DFT results

the transition state for diffusion of F into the Si-terminated hexagonal MoSi2(10-11) surface, the most weakly bound atom of an adsorbed layer of 5.6 F atoms/nm² (4 per cell), with the others left on the surface, between its most stable site up to 2.15 Å deep and that 2.15 to 4.3 Å deep / rev-vdW-DF2 (remark: the saddle leads to a state with a displaced host atom) / height of the fluorine atom over the uppermost atoms of the pristine surface: -3.31 Å / closest fluorine–silicon contact distance: 1.77 Å / closest fluorine–molybdenum contact distance: 2.08 Å / distance d_F–F to the nearest neighbouring F of the overlayer: 4.95 Å / Bader effective charge of F: -0.95 e
saddle point for F migration into the W(110) surface, 10.5 F nm⁻² adsorbed layer with 6 atoms per cell, most weakly bound atom, between its lowest-energy site at depth 0 to 2.15 Å and that at depth 2.15 to 4.3 Å, other atoms of the layer left on the surface / rev-vdW-DF2 (remark: the saddle leads to a state with another adatom moved) / height of the fluorine atom over the uppermost atoms of the pristine surface: -2.06 Å / closest fluorine–tungsten contact distance: 1.97 Å / distance d_F–F to the nearest neighbouring F of the overlayer: 4.08 Å / Bader effective charge of F: -0.82 e
F at a subsurface interstitial site of the C54-phase TiSi<sub>2</sub>(131) surface terminated by both Si and Ti, cell axes ordered a < b < c, 1.4 F/nm², most stable subsurface site (2.15–4.3 Å) / rev-vdW-DF2 (remark: metastable, as a structure with a displaced host atom lies lower) / height of the fluorine atom over the uppermost atoms of the pristine surface: -2.63 Å / closest fluorine–silicon contact distance: 1.84 Å / closest fluorine–titanium contact distance: 2.01 Å / Bader effective charge of F: -0.93 e
atomic F on the stepped Ir(211) surface, 1.4 F atoms/nm², most stable site / rev-vdW-DF2 / height of the fluorine atom over the uppermost atoms of the pristine surface: 1.61 Å / closest fluorine–iridium contact distance: 2.14 Å / Bader effective charge of F: -0.57 e